Simulation summary

When ordered PtSe0.5S0.5 (P-4m2, tetragonal) (temperature: 300) is calculated with Boltzmann equation in PET-MAD, on a structure that the potential relaxed and DFT didn't, the average phonon thermal conductivity at room temperature from Boltzmann transport with an ML potential is 46.94 W/(m·K), the phonon thermal conductivity in the direction of highest conductivity at room temperature from Boltzmann transport calculations with an ML potential is 50.82 W/(m·K), the Boltzmann-transport lattice thermal conductivity κl along the poorest-conducting direction at room temperature from a machine-learned force field is 39.20 W/(m·K), the MLIP-based Boltzmann-transport lattice thermal conductivity anisotropy (highest/lowest direction) at room temperature is 1.30, the average isotopically pure lattice thermal conductivity at room temperature (BTE, machine-learning potential) is 47.97 W/(m·K) and the avg. phonon linewidth/frequency (300 K, BTE, ML potential) is 0.31 %. We ran Boltzmann equation in PET-MAD, on a structure that the potential relaxed and DFT didn't on Cu2MoO4 (C2/c, monoclinic) (temperature: 300) and found that its average phonon thermal conductivity at room temperature from Boltzmann transport with an ML potential is 2.86 W/(m·K), its phonon thermal conductivity in the direction of highest conductivity at room temperature from Boltzmann transport calculations with an ML potential is 5.70 W/(m·K), its Boltzmann-transport lattice thermal conductivity κl along the poorest-conducting direction at room temperature from a machine-learned force field is 1.15 W/(m·K), its MLIP-based Boltzmann-transport lattice thermal conductivity anisotropy (highest/lowest direction) at room temperature is 4.94, its average isotopically pure lattice thermal conductivity at room temperature (BTE, machine-learning potential) is 2.88 W/(m·K) and its avg. phonon linewidth/frequency (300 K, BTE, ML potential) is 4.11 %. When TiGeO4 (Cmmm) (temperature: 300) is calculated with Boltzmann equation in PET-MAD, on a structure that the potential relaxed and DFT didn't, the average phonon thermal conductivity at room temperature from Boltzmann transport with an ML potential is 17.30 W/(m·K), the phonon thermal conductivity in the direction of highest conductivity at room temperature from Boltzmann transport calculations with an ML potential is 25.17 W/(m·K), the Boltzmann-transport lattice thermal conductivity κl along the poorest-conducting direction at room temperature from a machine-learned force field is 12.12 W/(m·K), the MLIP-based Boltzmann-transport lattice thermal conductivity anisotropy (highest/lowest direction) at room temperature is 2.08, the average isotopically pure lattice thermal conductivity at room temperature (BTE, machine-learning potential) is 17.57 W/(m·K) and the avg. phonon linewidth/frequency (300 K, BTE, ML potential) is 2.45 %. We ran Boltzmann equation in PET-MAD, on a structure that the potential relaxed and DFT didn't on BaThTe3 (Pnma) (temperature: 300) and found that its average phonon thermal conductivity at room temperature from Boltzmann transport with an ML potential is 0.70 W/(m·K), its phonon thermal conductivity in the direction of highest conductivity at room temperature from Boltzmann transport calculations with an ML potential is 1.22 W/(m·K), its Boltzmann-transport lattice thermal conductivity κl along the poorest-conducting direction at room temperature from a machine-learned force field is 0.43 W/(m·K), its MLIP-based Boltzmann-transport lattice thermal conductivity anisotropy (highest/lowest direction) at room temperature is 2.85, its average isotopically pure lattice thermal conductivity at room temperature (BTE, machine-learning potential) is 0.70 W/(m·K) and its avg. phonon linewidth/frequency (300 K, BTE, ML potential) is 2.30 %. When AgBi4Rh7Se11Sn (R3, rhombohedral) (temperature: 300) is calculated with Boltzmann equation in PET-MAD, on a structure that the potential relaxed and DFT didn't, the average phonon thermal conductivity at room temperature from Boltzmann transport with an ML potential is 3.71 W/(m·K), the phonon thermal conductivity in the direction of highest conductivity at room temperature from Boltzmann transport calculations with an ML potential is 3.83 W/(m·K), the Boltzmann-transport lattice thermal conductivity κl along the poorest-conducting direction at room temperature from a machine-learned force field is 3.64 W/(m·K), the MLIP-based Boltzmann-transport lattice thermal conductivity anisotropy (highest/lowest direction) at room temperature is 1.05, the average isotopically pure lattice thermal conductivity at room temperature (BTE, machine-learning potential) is 3.73 W/(m·K) and the avg. phonon linewidth/frequency (300 K, BTE, ML potential) is 0.69 %. When C5F2La2N4Si7 (Pca21, orthorhombic) (temperature: 300) is calculated with Boltzmann equation in PET-MAD, on a structure that the potential relaxed and DFT didn't, the average phonon thermal conductivity at room temperature from Boltzmann transport with an ML potential is 10.86 W/(m·K), the average isotopically pure lattice thermal conductivity at room temperature (BTE, machine-learning potential) is 11.44 W/(m·K), the avg. phonon linewidth/frequency (300 K, BTE, ML potential) is 0.96 %, the proportion of lattice thermal conductivity due to interband phonon tunnelling at room temperature (Boltzmann transport, machine-learned interatomic potential) is 9.39 %, the MLIP-BTE ratio of four-phonon to total scattering for heat-conducting modes at room temperature is 4.0 % and the phonon mean free path at 50% cumulative lattice thermal conductivity at room temperature (BTE, machine-learning potential) is 21.7 nm. We ran Boltzmann equation in PET-MAD, on a structure that the potential relaxed and DFT didn't on BaAs2O6 (P-31m) (temperature: 300) and found that its average phonon thermal conductivity at room temperature from Boltzmann transport with an ML potential is 10.70 W/(m·K), its phonon thermal conductivity in the direction of highest conductivity at room temperature from Boltzmann transport calculations with an ML potential is 13.44 W/(m·K), its Boltzmann-transport lattice thermal conductivity κl along the poorest-conducting direction at room temperature from a machine-learned force field is 5.21 W/(m·K), its MLIP-based Boltzmann-transport lattice thermal conductivity anisotropy (highest/lowest direction) at room temperature is 2.58, its average isotopically pure lattice thermal conductivity at room temperature (BTE, machine-learning potential) is 10.75 W/(m·K) and its avg. phonon linewidth/frequency (300 K, BTE, ML potential) is 1.06 %. When CaO5V2 (Pmmn, orthorhombic) (temperature: 300) is calculated with Boltzmann equation in PET-OMat, on a structure that the potential relaxed and DFT didn't, the average phonon thermal conductivity at room temperature from Boltzmann transport with an ML potential is 4.00 W/(m·K), the phonon thermal conductivity in the direction of highest conductivity at room temperature from Boltzmann transport calculations with an ML potential is 5.02 W/(m·K), the Boltzmann-transport lattice thermal conductivity κl along the poorest-conducting direction at room temperature from a machine-learned force field is 2.78 W/(m·K), the MLIP-based Boltzmann-transport lattice thermal conductivity anisotropy (highest/lowest direction) at room temperature is 1.81, the average isotopically pure lattice thermal conductivity at room temperature (BTE, machine-learning potential) is 4.02 W/(m·K) and the avg. phonon linewidth/frequency (300 K, BTE, ML potential) is 2.28 %. We ran Boltzmann equation in PET-MAD, on a structure that the potential relaxed and DFT didn't on PdPtS2 (P42/m, tetragonal) (temperature: 300) and found that its average phonon thermal conductivity at room temperature from Boltzmann transport with an ML potential is 22.64 W/(m·K), its phonon thermal conductivity in the direction of highest conductivity at room temperature from Boltzmann transport calculations with an ML potential is 24.38 W/(m·K), its Boltzmann-transport lattice thermal conductivity κl along the poorest-conducting direction at room temperature from a machine-learned force field is 19.18 W/(m·K), its MLIP-based Boltzmann-transport lattice thermal conductivity anisotropy (highest/lowest direction) at room temperature is 1.27, its average isotopically pure lattice thermal conductivity at room temperature (BTE, machine-learning potential) is 24.55 W/(m·K) and its avg. phonon linewidth/frequency (300 K, BTE, ML potential) is 0.25 %. We ran Boltzmann equation in PET-MAD, on a structure that the potential relaxed and DFT didn't on Al2Ge3O9 (P2/m, monoclinic) (temperature: 300) and found that its average phonon thermal conductivity at room temperature from Boltzmann transport with an ML potential is 16.12 W/(m·K), its phonon thermal conductivity in the direction of highest conductivity at room temperature from Boltzmann transport calculations with an ML potential is 29.43 W/(m·K), its Boltzmann-transport lattice thermal conductivity κl along the poorest-conducting direction at room temperature from a machine-learned force field is 7.06 W/(m·K), its MLIP-based Boltzmann-transport lattice thermal conductivity anisotropy (highest/lowest direction) at room temperature is 4.17, its average isotopically pure lattice thermal conductivity at room temperature (BTE, machine-learning potential) is 16.48 W/(m·K) and its avg. phonon linewidth/frequency (300 K, BTE, ML potential) is 1.25 %. When LaVO4 (P21/c) (temperature: 300) is calculated with Boltzmann equation in PET-MAD, on a structure that the potential relaxed and DFT didn't, the average phonon thermal conductivity at room temperature from Boltzmann transport with an ML potential is 2.04 W/(m·K), the phonon thermal conductivity in the direction of highest conductivity at room temperature from Boltzmann transport calculations with an ML potential is 2.35 W/(m·K), the Boltzmann-transport lattice thermal conductivity κl along the poorest-conducting direction at room temperature from a machine-learned force field is 1.83 W/(m·K), the MLIP-based Boltzmann-transport lattice thermal conductivity anisotropy (highest/lowest direction) at room temperature is 1.28, the average isotopically pure lattice thermal conductivity at room temperature (BTE, machine-learning potential) is 2.05 W/(m·K) and the avg. phonon linewidth/frequency (300 K, BTE, ML potential) is 3.24 %. When Al4Sb2SeSn (I-42m, tetragonal) (temperature: 300) is calculated with Boltzmann equation in PET-MAD, on a structure that the potential relaxed and DFT didn't, the average phonon thermal conductivity at room temperature from Boltzmann transport with an ML potential is 21.42 W/(m·K), the phonon thermal conductivity in the direction of highest conductivity at room temperature from Boltzmann transport calculations with an ML potential is 22.09 W/(m·K), the Boltzmann-transport lattice thermal conductivity κl along the poorest-conducting direction at room temperature from a machine-learned force field is 20.09 W/(m·K), the MLIP-based Boltzmann-transport lattice thermal conductivity anisotropy (highest/lowest direction) at room temperature is 1.10, the average isotopically pure lattice thermal conductivity at room temperature (BTE, machine-learning potential) is 22.16 W/(m·K) and the avg. phonon linewidth/frequency (300 K, BTE, ML potential) is 0.41 %.